Computed values

## a-Al₂O₃ with 7.2 F/nm², reaction AlH* + 2 F* → Al vacancy + AlHF2(g) at a top Al atom (originally bonded to 2 O and 2 F), cell area 1.11 nm²
rev-vdW-DF2//r2SCAN+rVV10 results
remark: not checked against measurements; one patch of a glass that a learned potential made; the surface is metastable, as it has a lower form
energy to desorb the etch product: 2.59 eV

## chlorinated m-HfO₂(1̄11) with 9.2 Cl/nm², reaction Hf(SCH3)* + 3 Cl* → Hf vacancy + HfCl3(SCH3)(g) at a top Hf atom (originally bonded to 4 O and 3 Cl), cell area 1.31 nm²
rev-vdW-DF2//r2SCAN+rVV10 results
remark: not checked against measurements; includes the strain of a crowded layer; may include a rearrangement of the surface
energy to desorb the etch product: 1.66 eV